DFT results

bare Mo(110) surface, ordered monolayer of the carboxylic acid C12H22O2 (R-COOH → RCOO* + ½ H2, R = undec-10-enyl), 4.77 molecules/nm², 1 per cell
functional: rev-vdW-DF2
remark: this kind of calculation missed its lab check; such tilts were far too large; a carboxylate has bent over, and binds through its carbon too
polar angle of the tail axis measured from the substrate normal: 35 degrees

clean RuAl(110) slab, C atom (bonded to 3 H and N; one of 8 alike) of intact adsorbed Zr(NMe2)4, surface coverage 1.00 nm⁻²
functional: RPBE ΔSCF on r2SCAN+rVV10 geometries
remark: not checked against measurements
core-level C 1s binding-energy shift (relative to C bonded to 3 H and N in gaseous Zr(NMe2)4, a mean over 8 such atoms, after adding the adsorbate-free surface's work function): -0.80 eV

AlOs (space group Pm-3m, #221), vacancy-assisted molybdenum migration, occupying the Al lattice site, associated with a missing Al atom
functional: PBEsol on r2SCAN geometries
remark: not checked against measurements; in the lowest pair an atom of Os has filled the Al vacancy and left its own site empty
solute–vacancy binding energy (positive = attractive): 0.12 eV

Si0.5Ge0.5(100)-(2×1), with one Cl on each dimer atom, recoil ejection of GeCl from the surface, kick along the outward normal to the group GeCl as a whole, which has 3 Ge-Si bonds to the surface and whose Ge lies 2.09 Å below the highest atom, 1.22 nm² cell at 0 K, one trajectory after a recoil of 7.903 eV
functional: r2SCAN molecular dynamics
GeCl center-of-mass kinetic energy along the surface normal at 163.48 fs: 0.81 eV
GeCl center-of-mass kinetic energy along the surface normal at 211.18 fs: 0.49 eV

P42/nmc tetragonal Hf0.25Zr0.75O2, Ga on 6.25% of cation sites, compensating O vacancies on 1.56% of O sites, zero external stress, random alloy modelled by one Zr23Hf7Ga2O63 SQS
functional: r2SCAN+rVV10
effective coordination number of O: 3.2
d_mean(O), bond length: 2.125 Å

polar orthorhombic (Pca21) HfO2 with Al on 6.25% of the cation sites and W on 3.12% of the cation sites, stress-free, one quasi-random Hf29Al2WO64 cell
functional: r2SCAN+rVV10
effective coordination number of O: 3.3
d_mean(O), bond length: 2.103 Å

bare Al(111), C atom (bonded to 3 H and C; one of 4 alike) of intact adsorbed Hf(NEtMe)4, coverage 0.69 per nm²
functional: PBEsol ΔSCF on r2SCAN+rVV10 geometries
remark: not checked against measurements; the hole is probably overscreened in this small cell; a charge-transfer final state, so the main line may lie higher
core-level C 1s binding-energy shift (relative to C bonded to 3 H and C in gaseous Hf(NEtMe)4, after adding the adsorbate-free surface's work function): -0.43 eV

trigonally bonded (sp²) a-BN, reaction B-N + H2S → B-SH + H-N of one molecule with one B-N bond, mean value for 3 representative bonds
functional: r2SCAN on r2SCAN+rVV10 geometries
remark: barely checked against measurements; the glass is a bond-switching model; probably about 0.2 eV too low, to judge by coupled cluster on molecules; at some sites the attacked bond doesn't fully break; at some sites a higher saddle may lie on the way
energy of the transition state with respect to the separated reactants (free molecule and glass): 2.42 eV
energy barrier relative to the most stable pre-reaction complex at the bond: 2.22 eV

O-doped Si (Fd-3m, 7.7×10²⁰ cm⁻³, 1.56 at.% substitutional O), periodic dopants (q = 0, site sym. mm2), undoped r2SCAN cell, w/o SOC
functional: LAK on r2SCAN geometries
remark: not checked against measurements
calculated E_g (undoped host): 1.137 eV

rutile TiO2(110) after surface fluorination to a terminal F coverage of 5.2/nm² and a bridging F coverage of 5.2/nm², etch step *TiF + *O + HF(g) + H2O(g) → *TiF-F + *O-H + H2O(g) (HF splitting its H-F bond over TiF and O, with H2O as the proton's relay), 1.15 nm^2 surface supercell
functional: rev-vdW-DF2//r2SCAN+rVV10
remark: not checked against measurements; a higher saddle may lie on the way; sensitive to the slab's thickness; the product is barely a minimum; the saddle covers only a later part of the step; the saddle covers only part of the step; the surface is metastable, as it has a lower form
transition-state energy relative to the adsorbed products: 0.01 eV

amorphous-phase Ga2O3, O atom (bonded to 3 Ga; 2.71 Å from the defect) (the higher in coupling of 2 such) at interstitial H (charge -1; as H on metal; nearest metals Ga at 1.6 Å, Ga at 2.3 Å, Ga at 3.0 Å, Ga at 3.1 Å and Ga at 3.2 Å)
functional: HSE06 on r2SCAN geometries
remark: such values missed their lab check; a learned potential made the glass; usually not the lowest form at this charge
¹⁷O NMR quadrupolar coupling parameter C_Q: 6.86 MHz

cubic Y2O3 (space group Ia-3, #206), defect pair of a hafnium atom occupying an yttrium lattice site and interstitial hydrogen, net charge 0, on the yttrium lattice site with 6 Y–O bonds of 2.28 Å
functional: r²SCAN
remark: such values missed their lab check
ΔE_B(O 1s) w.r.t. perfect bulk (initial-state approx., 1 atom, 0.9 Å from defect center): 0.23 eV
ΔE_B(O 1s) w.r.t. perfect bulk (initial-state approx., 1 atom, 2.4 Å from defect center): 0.33 eV
O 1s BE shift vs. the defect-free crystal in the initial-state approximation (single atom 2.8 Å from the defect centre, 3rd highest in value of 3 environments at this distance): -0.11 eV
O 1s BE(defective) − BE(pristine), initial state only, single atom, 2nd highest value of 3 kinds of site at 2.8 Å from the defect centre: -0.02 eV
initial-state O 1s core-level binding-energy shift relative to the perfect crystal (single atom 2.8 Å from the defect center, highest value among 3 inequivalent sites at that distance): 0.36 eV
ΔE_B(O 1s) w.r.t. perfect bulk (initial-state approx., 1 atom, 3.3 Å from defect center): 0.35 eV